First-principles data

[PBEsol on rescaled r²SCAN geometries] Cu (Fm-3m, cubic), interstitial C paired with Ru substituting for Cu, supercell of 108 sites, pair distance 3.10 Å, 3 shared host neighbours, C with 6 neighbouring Cu (remark: not checked against measurements; may not be converged with the k-mesh): E_b (positive if bound) = -0.026 eV